Computed values

formula; symmetry; method; remark; cell volume per atom [Å³ per atom]
Pd6Au5In; Immm; DFT-PBEsol; -; 15.9
SrRhGa; P4/nmm; DFT-r2SCAN; -; 23.9
Ba4Ca5Se3Te6; C2; DFT-HSE06; -; 35.2
Pd2PtSn2; Cmc2_1; r²SCAN+D3(BJ)-ATM; -; 17.7
InAlSe3; Cc; DFT-r2SCAN; -; 27.5
YAl2InN4; P2/m; WC; -; 11.0
Ta2Pt; I4/mcm; DFT-PBEsol; -; 17.3
Ca4Zn4As3PH4; Cm; PET-OMat-S (machine-learned potential); -; 17.9
Pt3S2O2; P4_232; SevenNet-l3i5 (machine-learned potential); -; 16.1
Pd2ZrSi2; I4/mmm; DFT-HSE06; -; 15.7
URh2Ge2; P4/nmm; PET-OMat-S (machine-learned potential); not the ground state; 17.8
Sc2Cu2Sn; Cmmm; DFT-r2SCAN; -; 18.2